Calculated properties

1. tetragonal CrAl2 intermetallic (space group I41/amd), (001)-oriented surface, 17.3 Å slab: HISS (remark: doubtful: it includes the strain energy of another functional's geometry) surface energy 1.12 J/m²
2. tetragonal Co2NiAl5 intermetallic (space group I4mm): DFT-PBEsol calculated band gap 0.00 eV